Task: estimate the r²SCAN result for GaCoMnTa (F-43m, #216).
Answer: C11 389 GPa, C12 155 GPa and C44 144 GPa

Task: estimate the r2SCAN+rVV10 result for La6Ge2Se3S (C2/m, #12).
Answer: nearest-neighbour La–Ge distance 2.96 Å, nearest-neighbour La–S distance 3.02 Å and nearest-neighbour La–Se distance 3.10 Å

Task: estimate the r2SCAN+rVV10 result for Cs3ICl2 (P-3m1, #164).
Answer: nearest-neighbour Cs–Cl distance 3.48 Å and nearest-neighbour Cs–I distance 3.79 Å

Task: estimate the r2SCAN+rVV10 result for K3SmAs2S8 (C2/c).
Answer: C46 0.3 GPa